Computed values

Task: estimate the DFT (r2SCAN) result for Sr2GaGeN (space group P21/m).
Answer: ε_inf 11.3, lattice contribution to the static dielectric constant 9.92, refractive index n 3.37, birefringence 1.123, sub-bandgap reflectance 0.294 and clamped-ion polarisability 21.6 Å³ per formula unit